DFT results

| formula | space group | system | theory | remark | formation energy [eV atom⁻¹] |
|---|---|---|---|---|---|
| InGa₂Al₃PN₅ | Cm, No. 8 | - | PBE | - | -0.67 |
| GaPN2O | Cm | - | PBEsol | - | -0.94 |
| BaTiNi2Sb2 | R3m | - | MACE-MPA-0 (machine-learned potential) | - | -0.61 |
| Ni₃Pd₅Ag₂Cu₂In₄ | Cm, No. 8 | - | AM05 | doubtful: it includes the strain energy of another functional's geometry | -0.23 |
| HfGeSi2N4O2 | P1 | - | PBE | - | -1.41 |
| SnGeNBr | - | ultrathin sheet | SCAN | doubtful: it includes the strain energy of another functional's geometry | -0.10 |
| Mg₃Cd₂Zn₃S₈ | Cmm2, No. 35 | - | PBEsol | - | -0.98 |
| ordered W₀.₅Mo₀.₅N | Cm, No. 8 | - | PET-OMat-S (machine-learned potential) | - | -0.38 |
| ordered AlAs₀.₂Sb₀.₈ | Cm, No. 8 | - | LAK | - | -0.29 |
| Ti₂TaW₃ | P3m1, No. 156 | - | LDA | doubtful: it includes the strain energy of another functional's geometry | -0.06 |
| PdAu | R-3m | - | PET-OMat-S (machine-learned potential) | - | -0.08 |
| FeTeS | Pmn21 | - | r2SCAN | - | -0.21 |
| Nb3WSi8 | Immm | - | r2SCAN+SOC | doubtful: it includes the strain energy of another functional's geometry | -0.39 |
| Hf₄Ta₂In₅ | C2/c, No. 15 | - | r2SCAN | doubtful: it includes the strain energy of another functional's geometry | -0.13 |
| KNaBaSnO₄ | P-1, No. 2 | - | PBE+D3(BJ) | doubtful: it includes the strain energy of another functional's geometry | -1.87 |
| PtNi₄Al₅ | P4/mmm, No. 123 | - | PBEsol | - | -0.73 |
| ordered Hf₀.₅Ti₀.₅N | P4/mmm, No. 123 | - | LDA | doubtful: it includes the strain energy of another functional's geometry | -2.09 |
| Bi₄O₄TeSe | Cmmm, No. 65 | - | SCAN | doubtful: it includes the strain energy of another functional's geometry | -0.87 |
| Co₃Ge₂S₂ | R-3m, No. 166 | - | PBE | doubtful: it includes the strain energy of another functional's geometry | -0.24 |
| ordered InAs₀.₂₅Sb₀.₇₅ | Amm2, No. 38 | - | LDA | - | -0.11 |
| In₅GaPSbAs₄ | Cm, No. 8 | - | revPBE | doubtful: it includes the strain energy of another functional's geometry | -0.23 |
| Pb6S5Se | P2/m | - | BLYP | doubtful: it includes the strain energy of another functional's geometry | -0.65 |
| ordered SnS₀.₂₅Se₁.₇₅ | C2, No. 5 | - | PBE | - | -0.31 |
| Ti₂Pd₃ | Cmcm, No. 63 | - | rev-vdW-DF2 | doubtful: it includes the strain energy of another functional's geometry | -0.63 |
| GeCSi₁₄ | Pm, No. 6 | - | rSCAN | doubtful: it includes the strain energy of another functional's geometry | 0.10 |
| HfTaSi | Pnma, No. 62 | - | PET-MAD-S 1.6 (machine-learned potential) | - | -0.74 |
| Sb4TeS5 | - | sheet | PET-MAD-S 1.6 (machine-learned potential) | doubtful: it relaxed to a cell whose proportions differ from the given one's by over 8% | -0.21 |
| Bi₂Sb₂Se₅S | - | ultrathin sheet | PBE | - | -0.31 |
| RuRh | R-3m | - | PW91 | doubtful: it includes the strain energy of another functional's geometry | 0.05 |
| CdHgZn₂Cl₈ | - | ultrathin sheet | PBE | - | -1.00 |
| PdSe | P6₃/mmc, No. 194 | - | r2SCAN+rVV10 | doubtful: it includes the strain energy of another functional's geometry | -0.31 |
| CsNa₂BO₃ | Pmmn, No. 59 | - | r2SCAN | doubtful: it includes the strain energy of another functional's geometry | -2.15 |